Computed values

| Compound | Space group | Case | Functional | Remark | Result |
|---|---|---|---|---|---|
| rhombohedral intermetallic LuY2Co9 | R-3m, no. 166 | - | r2SCAN | - | magnetic moment 0.99 Bohr magnetons per atom |
| monoclinic intermetallic HfAu5 | C2/m, no. 12 | (100) face, film 13.2 angstroms in thickness | HSE12s | - | computed energy gap 0.00 eV |
| triclinic Fe3Al2Si3 (iron aluminum silicide) | P-1, no. 2 | palladium at the iron position (Pd_{Fe}) (8-fold site), substituted fraction x = 1/12 | r2SCAN | - | total magnetization of the cell 2 Bohr magnetons; largest single-site spin moment (m_max) 0.958 Bohr magnetons |
| trigonal Sc6PtTe2 (scandium platinum telluride) | P31m, no. 157 | neutral vacancy on the scandium sublattice (V_{Sc}) (12-fold site), supercell of 27 atoms | HISS | - | electronic density of states near the Fermi level (within about 0.4 eV) 0.613 states/eV per atom |
| hexagonal intermetallic ScNiAl | P-62m, no. 189 | (10-10) face, film 17.7 angstroms in thickness | LDA | doubtful: it includes the strain energy of another functional's geometry | surface energy 2.22 J/m^2 |
| tetragonal intermetallic Ti2NiZn5 | I4/mmm, no. 139 | (100) face, film 3.8 angstroms in thickness | PBEsol+DMFT | - | maximum PM-phase persistent d-shell moment 0.857 Bohr magnetons; largest instantaneous d-shell magnetic moment 1.889 Bohr magnetons; m*/m_band 1.606 |
| triclinic HgZnSeTe | P1, no. 1 | - | r2SCAN | - | unit-cell parameter a 4.342 angstrom; b-axis length 7.479 angstrom; length of lattice vector c 7.512 angstrom |
| intermetallic Fe4Ni | - | thin film exposing the (10-11) face, thickness ≈ 8 Å, indexed as {733} in the underlying cubic cell, Mn substituted for the outermost Fe | r2SCAN | - | magnetic moment 2.54 Bohr magnetons per atom |